DFT results

Q: What does DFT-HSE06 give for a neutral vacancy on the carbon sublattice (V_C) (site 2 of 6) in ordered Ta1.5Nb0.5TiC3 (space group P3m1) (48-site supercell)?
A: The density of states within about 0.4 eV of the Fermi level is 0.256 states/eV per atom.